Simulation summary

When the point defect Ta_Fe× in Ta₂Fe₆B [Fm3̄m, #225] (simulation box of 36 atoms) is calculated with GGA-PBEsol, the largest displacement of a host atom is 0.214 Å. When a neutral Fe vacancy in FeIrGa [P-62m] (27-atom cell, from the pure elements) is calculated with SCAN+rVV10 (remark: doubtful: it includes the strain energy of another functional's geometry), the defect formation enthalpy ΔHf is 1.54 eV. We ran GGA-PBEsol on a Sc₂Co₃Al(101̄0) slab [P6₃/mmc, #194] (thickness t = 13.0 Å) and found that its specific surface energy is 2.28 J m⁻². We ran r²SCAN+D3(BJ) on the point defect P_Ga× (site 7 of 8) in Ga₄PAs₃ [P3m1, #156] (48-atom host supercell, chemical potentials taken from the elemental phases) (remark: doubtful: it includes the strain energy of another functional's geometry) and found that its defect formation enthalpy ΔHf is 2.80 eV. When BaCa₃Au₂O₄Cl₂ [Pm, #6] is calculated with HSE06 hybrid DFT, the Hill shear modulus is 20.56 GPa, the modulus of elasticity (Hill average) is 54.75 GPa, the enthalpy of mixing ΔH_mix from the R3̄m end members Ba₂AuO₂Cl and Ca₂AuO₂Cl is 31.21 meV/atom, the polycrystalline Poisson's ratio ν (Hill average) is 0.332, the longitudinal sound speed in the polycrystalline material is 3.939 km/s and the transverse wave speed cT in a polycrystalline solid is 1.977 km/s. When a Ti₂NbIn(001) slab [Cmcm, #63] (thickness t = 4.7 Å) is calculated with HSE06 hybrid DFT (remark: doubtful: the cells may differ in a second way, such as a distortion that only some of them made, so their differences needn't come from the stated change), the electronic density of states near the Fermi level (within about 0.2 eV) is 0.778 states/eV per atom. When CrSCl [Pmmn] is calculated with r2SCAN meta-GGA, the total magnetic moment per atom is 1.00 Bohr magnetons per atom. We ran GAM on Sc₄AgZn [P4/mmm, #123] and found that its electronic density of states near the Fermi level (within about 0.4 eV) is 1.402 states/eV per atom. When the point defect Sbᵢ× in LiMnSb [P4/nmm, #129] (simulation box of 24 atoms) is calculated with r2SCAN meta-GGA (remark: doubtful: the moment doesn't fit the electron count, so bands are partly filled on this k-mesh), the total spin moment per cell is 0.556 μB and the maximum site-projected spin moment is 4.260 μB. We ran MS-PBEl on a Hf₂ZnIn(110) slab [P4/mmm, #123] (thickness t = 10.7 Å) (remark: doubtful: it includes the strain energy of another functional's geometry) and found that its specific surface energy is 1.54 J m⁻². When a U₂PN₂(112̄0) slab [P3̄m1, #164] (thickness t = 7.5 Å) is calculated with DFT-LDA (remark: doubtful: it includes the strain energy of another functional's geometry), the specific surface energy is 1.94 J m⁻². We ran DFT-LDA on a L12 NbRh₃(311) slab (thickness t = 3.5 Å) and found that its E_vac − EF is 4.42 eV.